First-principles data

We ran HSE06 on r²SCAN geometries on a Zn atom (bonded to 4 O at 1.88 to 2.07 Å) in Ga-Zn-O in the amorphous phase (Ga:Zn at. ratio 1:1) (defect-free quenched configuration #7) (remark: such values missed their lab check; a learned potential made the glass; the sign means little, as η is near 1) and found that its ⁶⁷Zn quadrupole coupling constant (C_Q) is 28.1 MHz. We ran r²SCAN-D4//ωB97X-D3(BJ) on the gas-phase dissociative ionization e⁻ + Fe(C2Me2)(CO)4 → Fe(C2Me2)(CO)3⁺ + CO + 2 e⁻ (C2Me2: 2-butyne) (remark: not checked against measurements; the double hybrid and the other functionals disagree; a ground state's spin is unsure) and found that its thermochemical threshold at 0 K is 8.84 eV. When the reaction cod* + O* → cyclo[CCH2CH2CHCHCH2CH2CH]* + OH* on Ir(100) (cod: 1,5-cyclooctadiene) is calculated with optB88-vdW//rev-vdW-DF2 (remark: not checked against measurements), the ΔE_rxn (species adsorbed separately) is -0.14 eV. We ran r²SCAN molecular dynamics on the recoil ejection of Si from the surface of reconstructed β-Si3N4(0001) surface, free of adsorbates (kick 50° from the outward normal at a random open azimuth to the Si atom, which has 3 Si-N bonds to the surface and lies 0.66 Å below the highest atom, 1.50 nm² cell at 0 K, one trajectory after a recoil of 22.33 eV, the departing fragment being the kicked atoms with any ligands that hung on them, less any that have broken away) and found that its E_kin,n of the outgoing fragment at 6.87 fs is 8.50 eV, its E_kin,n of the outgoing fragment at 13.76 fs is 9.10 eV, its E_kin,n of the outgoing fragment at 19.99 fs is 8.31 eV, its E_kin,n of the outgoing fragment at 26.7 fs is 6.75 eV, its E_kin,n of the outgoing fragment at 34.34 fs is 4.59 eV and its E_kin,n of the outgoing fragment at 45.14 fs is 2.08 eV. When the reaction BH3(g) → BH2* + H* (dissociative adsorption; BH2 goes to the Ge atom and H to the Si atom) at neighbouring atoms of two dimers in one row (bare Si and bare Ge) on 2×1-reconstructed clean Si(001) (in-plane supercell area 2.36 nm²) is calculated with RPBE//r²SCAN+rVV10 (remark: r2SCAN+rVV10 missed its lab check on barriers; a higher saddle may lie on the way; the saddle covers only a later part of the step; the saddle covers only part of the step), the reverse activation energy is 0.33 eV. When Ru_Al in cubic rhodium aluminide (RhAl) (space group Pm-3m) is calculated with PBEsol on r²SCAN geometries, the local magnetic moment on Ru is 0.65 μB. We ran PBEsol on r²SCAN+rVV10 geometries on perovskite BaTiO3 with 1 Zn_Ti and 2 Ta_Ti substitutions in 8 formula units (most stable configuration found, fully relaxed, monoclinic Cm, pseudocubic a ≤ b ≤ c) (remark: not checked against measurements) and found that its mean Born dynamical charge of oxygen in the a direction is -2.95 e, its mean Born effective charge Z*_bb of O is -2.90 e and its site-averaged BEC of O along c is -2.90 e. When gaseous Rh(C5Me5) (name: (pentamethylcyclopentadienyl)rhodium) is calculated with binary-encounter-Bethe (BEB) theory on G0W0 levels//ωB97X-D3(BJ) (remark: not checked against measurements), the total ionisation cross section σ_ion for 8 eV electrons is 1.03 Å², the total ionisation cross section σ_ion for 10 eV electrons is 2.98 Å², the total ionisation cross section σ_ion for 12 eV electrons is 5.05 Å², the total ionisation cross section σ_ion for 15 eV electrons is 9.17 Å², the total ionisation cross section σ_ion for 20 eV electrons is 17.1 Å² and the total ionisation cross section σ_ion for 30 eV electrons is 27.8 Å². We ran HSE06 hybrid DFT on W_Al in α-aluminium oxide (net magnetization 0 μB (q = +3), 1 μB (q = +2)) (remark: a lower state was found; such energies were too low in their lab check) and found that its vertical emission energy for radiative capture of an electron by the defect in charge state +3 is 4.57 eV, its vertical absorption energy for exciting an electron from the defect at charge +2 to the conduction band is 7.02 eV, its classical (Franck-Condon) emission energy for radiative hole capture at charge +2 is 1.10 eV and its vertical hole photoionization energy of the defect in charge state +3 is 3.54 eV. When a V_N–2H complex near the interface of Si3N4 on the polar GaN faces (amorphous Si3N4 on GaN(0001) (Ga face), interface no. 1, 5.1 Å from the interface into the Si3N4) is calculated with r2SCAN meta-GGA (remark: one site in one model; includes a wider rearrangement of the stack; the carrier is trapped on other atoms nearby; the passivant doesn't stay bonded at the defect; not checked against measurements), the total binding energy with respect to 2 isolated H atoms (positive = stable), with the charge state held at +2 is 6.53 eV. We ran TASK on r²SCAN geometries on cubic BN (F-43m) with a 6.25% Ge fraction on the B sublattice (5.3×10²¹ cm⁻³) (neutral dopants in a periodic supercell, undoped r2SCAN lattice parameters, without SOC) (remark: the same calculation in HSE06 missed its lab check; the Fermi level is uncertain) and found that its Fermi level position with respect to the valence band edge (E_F − E_v) is 6.298 eV. We ran PBEsol ΔSCF on r²SCAN+rVV10 geometries on a C atom (in C4H10Al; bonded to 2 H, C and Al; one of 2 alike) of the adsorbed product of the step O-H* + AlEt3 → O-AlEt2* + C2H6 on OH-terminated m-ZrO2(001) (7.5 bridging OH nm⁻²) (at a coverage of 0.93/nm²) (remark: not checked against measurements; the product may have lower forms) and found that its carbon 1s core-electron binding energy shift (ΔCEBE) from C bonded to 2 H, C and Al in an isolated Al(C₂H₅)₃ molecule is -1.38 eV. When vacancy-mediated germanium diffusion in cubic tungsten (W) (space group Pm-3n) (substitutional on the W site, paired with V_W) is calculated with r2SCAN meta-GGA (remark: this method missed its lab check on differences between solutes), the diffusion activation energy at the equilibrium vacancy concentration is 6.28 eV and the E_a for diffusion at constant c_v is 2.52 eV. We ran r²SCAN+rVV10 + harmonic transition-state theory on rescaled r²SCAN geometries and vibrations on interstitial helium diffusion in cubic cobalt monosilicide (CoSi) (space group P2_13) (p(He) = 1 bar, dilute-solution approximation, compound formation neglected) (remark: not checked against measurements) and found that its log10 P (permeability in atoms/m/s, T = 100 °C) is -70.8, its log10 P (permeability in atoms/m/s, T = 400 °C) is -32.2 and its log10 P (permeability in atoms/m/s, T = 800 °C) is -14.4. We ran r2SCAN meta-GGA on an O atom (bonded to 1 Ga and 2 Zn; to 2 Ga and 2 Zn without the defect; 3.71 Å from the defect) at an O vacancy holding two H (charge +2; as one H on metal and a hydroxyl; the missing O was bonded to 2 In and 2 Zn; nearest metals In at 2.1 Å, In at 2.1 Å, Zn at 2.2 Å, Zn at 2.5 Å and Ga at 3.4 Å) in amorphous InGaZnO4 (cooled at 3 K/ps) (remark: not checked against measurements; a learned potential made the glass; without the cell's charged background, about 0.2 eV higher per unit of positive charge; with the core hole its sign may differ) and found that its initial-state chemical shift of the O 1s binding energy from its mean in the defect-free film is 0.31 eV and its defect-induced initial-state shift in the O 1s binding energy of the same atom is 0.28 eV. We ran r²SCAN+rVV10 on the band of the antisymmetric Si-O stretch of OH bonded to Si (mixed with the bend of OH bonded to Si; one mode per cell) at the reacting site before the step O-H* + HfCl4 → O-HfCl3* + HCl on a-SiO2 (4.1 OH/nm²) (1.5 nm² per periodic cell) (remark: not checked against measurements; one small patch, and a learned potential made the glass) and found that its IR intensity per cell with the field normal to the surface is 16 km/mol. When zinc-blende-type GaN alloyed with Zn and Mo at cation fractions of 25% and 8.33%, respectively (σ = 0, single SQS configuration, Ga32Zn12Mo4N48) is calculated with DFT-LDA (remark: not checked against measurements), the a lattice parameter is 4.495 Å. We ran harmonic transition-state theory on r²SCAN+rVV10//rev-vdW-DF2 on Ni(CH2CHCH2)2(ad) → Ni(CH2CHCH2)(CH2CHCH)(ad) + H(ad) on Ni/Si-terminated NiSi(111) precovered with N(CH3)2 at 2.6 × 10¹⁴ cm⁻² (slab cell with a surface area of 1.16 nm²) (remark: the same calculation in rev-vdW-DF2 missed its lab check on clean surfaces' barriers; the layer rearranges into a higher form than its reference, and a lower one may exist; may be too fast, as any rise to the separated fragments isn't counted) and found that its base-10 logarithm of the forward reaction rate constant in s⁻¹ at 200 °C is 6.3, its base-10 logarithm of the forward reaction rate constant in s⁻¹ at 300 °C is 7.3 and its base-10 logarithm of the forward reaction rate constant in s⁻¹ at 400 °C is 8.0. We ran ωB97M-V/SMD//B3LYP-D4 on the HCl-mediated splitting of the Sc–O bond in the Sc(OH)2(H2O)-OSi(OH)3 cluster model of scandium silicate in aqueous media (3 additional H2O treated explicitly, pre-associated etchant at 1 mol dm⁻³, initial addition of the new group to the metal as an alternative to the lowest route found) (remark: this method missed its lab check; the metal has fewer neighbors than in many solids, so may react far more easily than its film; the metal may hold too few waters; ωB97M-V's barriers on metals are below measured ones; forms with a further bridge, which can be much lower, were left out) and found that its Gibbs free energy barrier at 25 °C (largest rise from the reactants or any preceding minimum) is 64.8 kJ mol⁻¹. We ran r²SCAN+rVV10 on the reaction Si-H + HBr → Si-Br + H2 of one molecule with one Si-H bond in amorphous silicon nitride with excess silicon and 13 at.% incorporated H (SiN:H, simulated as Si52N56H16) (representative 1.48 Å bond, attacked Si with 1 H, 2 N and 1 Si neighbours, leaving H with 1 Si neighbours) (remark: the glass is a bond-switching model) and found that its ΔE_ZPE for the reaction of the free gas with the empty glass, with the by-product removed to the gas phase is -0.09 eV. When an O atom (of a hydroxyl; neighbours In at 2.11 Å (which has 5 O), In at 2.28 Å (6 O); H at 0.994 Å; 0.99 Å from the defect) at interstitial H (charge +1; as a hydroxyl; nearest metals Zn at 2.5 Å, In at 2.6 Å, In at 2.6 Å, Zn at 2.7 Å and In at 2.8 Å) in In-Zn-O in the amorphous phase (In:Zn at. ratio 2:1) is calculated with r²SCAN ΔSCF (remark: a learned potential made the glass; without the cell's charged background, about 0.2 eV higher per unit of positive charge), the O 1s core-level shift (CLS) from the mean O binding energy in the pristine film is 1.17 eV. When solid Ce(C13H23)3 (C13H23 has SMILES C=C(C=C([CH2-])C(C)(C)C)C(C)(C)C) (crystalline molecular solid, P-1 symmetry, primitive-cell Z = 2) is calculated with r²SCAN-D4//rev-vdW-DF2 (remark: the same calculation in rev-vdW-DF2 missed its lab check on differences between like compounds), the sublimation energy at 0 K without ZPE is 146.5 kJ mol⁻¹, the enthalpy of sublimation at 298 K, estimated as the static sublimation energy minus 2RT is 141.5 kJ mol⁻¹ and the change in D4 dispersion energy on sublimation (static, gas minus crystal) is 112.9 kJ mol⁻¹. We ran HSE06 on r²SCAN+rVV10 geometries on o-ZrO2 (Pca2₁, polar) with 3.12% of O sites vacant and uncompensated (in its most stable orientation for a coherent match to the (001) plane of the polar polymorph under +2% biaxial strain, Zr32O62 supercell) (remark: not checked against measurements) and found that its relative energy with respect to the ferroelectric Pca2_1 film is -8.3 meV per formula unit. We ran r²SCAN+rVV10 on polar orthorhombic (Pca21) HfO2 with S on 6.25% of the anion sites (stress-free, Hf32O60S4 cell, uniform polarization reversal through the tetragonal structure) (remark: this method missed its lab check; the tetragonal structure is distorted; real films switch at far lower fields) and found that its forward-switching intrinsic E_c, from the steepest gradient of the energy–polarization path is 22.6 MV/cm and its intrinsic E_c from the steepest slope of the path (backward) is 22.6 MV/cm. We ran BEEF-vdW on rev-vdW-DF2 geometries on an ordered monolayer of the carboxylic acid C11H5F17O2 (R-COOH → RCOO* + ½ H2, R = 1H,1H,2H,2H-perfluorodecyl) on bare Mo(110) (remark: this kind of calculation missed its lab check; at one density or more, a carboxylate has bent over, and binds through its carbon too) and found that its SAM packing density with the lowest energy per adsorbate (2.38 vs 2.86 vs 3.58) is 3.58 molecules/nm². We ran RPBE//rev-vdW-DF2 on the reaction H2* → 2 H* on Si-terminated PtSi(011) (axes b < a < c) precovered with 5.1 H per nm² (slab cell with a surface area of 1.58 nm²) and found that its energy barrier for the surface reaction from the adsorbed initial state is 0.92 eV, its reverse E_a relative to isolated adsorbed products is 0.53 eV, its apparent activation energy relative to the gas-phase reactant is 0.94 eV and its transition-state destabilisation relative to the clean surface, both energies referenced to the gas (positive = less stable) is 0.43 eV. We ran r2SCAN meta-GGA on polar Pca2₁ HfO2 containing Pr on 18.8% of cation sites together with compensating O-site vacancies on 4.69% of O sites (no applied stress, random alloy modelled by one Hf26Pr6O61 SQS, single-domain, axis convention: 1 the longest axis, 3 parallel to P on the fluorite-referenced branch) (remark: not checked against measurements; the polar phase is strongly distorted) and found that its piezoelectric coefficient d33 is -1.2 pm/V, its piezoelectric coefficient d31 is -2.9 pm/V, its piezoelectric coefficient d32 is -0.4 pm/V, its piezoelectric coefficient d15 is 1.0 pm/V, its piezoelectric coefficient d24 is 4.9 pm/V and its substrate-clamped piezoelectric response d33,f along c is -2.26 pm/V. When Nb_Hf–V_O in monoclinic hafnium dioxide (space group P2_1/c) (charge 0, spin 1/2, on the O site with 4 Hf at a mean 2.20 Å, about C1 symmetry, nucleus: O with 1 Nb at 2.04 Å and 2 Hf at 2.05 to 2.11 Å, 2.04 Å from the atom with the most spin) is calculated with PBEsol on HSE06 geometries, the isotropic part of the ¹⁷O hyperfine tensor is 2.90 MHz, the anisotropic part b of the ¹⁷O hyperfine interaction (A∥ = a_iso + 2b) is -5.07 MHz and the net unpaired spin inside the atomic Voronoi polyhedron is 0.051 electrons. When an O vacancy near the interface of HfO2/SiO2 on Si(001) (model 2) (2.6 Å into the amorphous SiO2 from interface 1, the upper (001) face of Si against SiO2) is calculated with r2SCAN meta-GGA (remark: one site in one model; one charge is only metastable; the same calculation in HSE06 missed its lab check), the E_t − E_v (+2/+1), Si is -0.91 eV, the E_t − E_v (+2/0), Si is -1.20 eV and the E_t − E_v (+1/0), Si is -1.49 eV. We ran r²SCAN+rVV10//rev-vdW-DF2 on Nb(CH3)3Cl2* → Nb(CH2)(CH3)2Cl2* + H* on I-precovered, Si-terminated NbSi2(10-12) (5.2 I/nm²) (slab cell with a surface area of 1.53 nm²) (remark: the same calculation in rev-vdW-DF2 missed its lab check on clean surfaces' barriers) and found that its energy barrier for the surface reaction from the adsorbed initial state is 1.29 eV and its apparent activation energy relative to the gas-phase reactant is 0.60 eV. When hydrogen-occupied oxygen vacancy (one H) in a-In-Sn-Zn-O, metal atomic ratio In:Sn:Zn = 1:1:1 (Zn–H–Zn bridge in charge state -1, bonds of 1.62 and 1.94 Å, min. H···O separation 2.64 Å) is calculated with r2SCAN meta-GGA (remark: a learned potential made the glass; this method's wavenumbers just missed their lab check), the maximum harmonic vibrational wavenumber of H is 1558 cm^-1 and the H Bader charge is -0.44 e. We ran DFT (PBEsol) on the band of the Al-O stretch of O bonded to Al and Hf (mixed with the Hf-O stretch of O bonded to Al and Hf; one mode per cell) at the reacting site after the step O-H* + HfCl4 → O-HfCl3* + HCl on AlN(10-10) passivated with one OH group on every outermost Al and one H atom on every outermost N (0.9 nm² per periodic cell) (remark: the product may have lower forms) and found that its vibrational frequency in the harmonic approximation is 900 cm^-1.